r²SCAN+U gives C-type cerium(III) oxide a magnetic moment of 0.4 μB/atom. r²SCAN predicts that CaAg5Sn2 [Immm] has an average volume per atom of 22 Å3/atom. r²SCAN predicts that monoclinic Ni2Sr2As2N [C2/m] has an elastic stiffness C44 of 36.9 GPa, an elastic stiffness C55 of 35.8 GPa, an elastic stiffness C66 of 34.6 GPa, an elastic stiffness C15 of -4.9 GPa, an elastic stiffness C25 of 13.6 GPa and an elastic stiffness C35 of -11.2 GPa. HSE06 gives orthorhombic CH3N5OZn [Pbcm] a calculated band gap of 4.9 eV. r²SCAN predicts that tetragonal Al2Zr3 [P42/mnm] has an elastic stiffness C11 of 194 GPa, an elastic stiffness C12 of 64.8 GPa, an elastic stiffness C13 of 79.4 GPa, an elastic stiffness C33 of 165 GPa, an elastic stiffness C44 of 84.3 GPa and an elastic stiffness C66 of 74.2 GPa. r²SCAN gives tetragonal Ru4FeSc3 [P4/mmm] a magnetic moment of 0.0 μB/atom. r²SCAN+rVV10 predicts that triclinic AuIBr3 [P1] has a shortest Au–Br distance of 2.42 Å and a shortest Au–I distance of 2.59 Å. r²SCAN+rVV10 gives triclinic RhS2O6F2 [P-1] a G of 15.1 GPa, an elastic modulus (E) of 37.7 GPa, a lateral contraction ratio ν of 0.24, a density of 3.43 g/cc, a K of 22.9 GPa and a universal elastic anisotropy index of 2.2. r²SCAN+rVV10 predicts that C16H18BrNO2 [P21] has an occupation n_2p per C atom of 2.8, a centre of gravity of the occupied C 2p states with respect to the top of the valence band of -4.34 eV, an occupation n_1s per H atom of 0.7, a centre of gravity of the occupied H 1s states with respect to the top of the valence band of -5.36 eV, an occupation n_2p per O atom of 4.7 and a centre of gravity of the occupied O 2p states with respect to the top of the valence band of -2.53 eV. r²SCAN gives Ca5ScMg6 [Immm] a bandwidth of hyperbolic dispersion of 0.00 eV and an interband ε2 averaged over 800–2500 nm of 18. r²SCAN shifted to the HSE06 gap predicts that monoclinic Zn2O5S [C2/m] has a refractive index in the long-wavelength limit of 1.67, an ε_inf of 2.81, a real refractive index (589 nm) of 1.69, a long-wavelength birefringence of 0.031, a birefringence Δn at 589 nm of 0.032 and an Abbe number Vd of 63. r²SCAN predicts that rhombohedral AgPS2 [R-3] has an energy separation between the two highest valence bands of 0.00 eV.